{"formula": "Co₃Ni₇", "sg": "C2/m", "xc": "r²SCAN + SOC", "magnetocrystalline anisotropy energy per unit volume [MJ/m³]": 0.60, "magnetic anisotropy ΔE [meV per magnetic atom]": 0.040, "μ₀H_K [T]": 1.3, "magnetic hardness parameter κ": 0.73, "BH_max limit [kJ/m³]": 278}
{"formula": "AlCFeMn₂", "sg": "P4/mmm", "xc": "r²SCAN + SOC", "magnetocrystalline anisotropy energy per unit volume [MJ/m³]": 0.16, "magnetic anisotropy ΔE [meV per magnetic atom]": 0.019}